Calculated properties

We ran r2SCAN + SOC on CrPdAu2 [Fm-3m] and found that its magnetocrystalline anisotropy constant is 3.33 MJ/m³ and its magnetocrystalline energy is 1.4 meV per magnetic atom.